{"compound": "trigonal Nb2W4C3N3", "space_group": "P3m1", "method": "LDA", "remark": "doubtful: it includes the strain energy of another functional's geometry", "heat of formation [eV/atom]": -0.6}